Pt4SiGe3 (Pm, monoclinic), +3% (100) biaxial strain; PBEsol; V/N 16.3 Å³/atom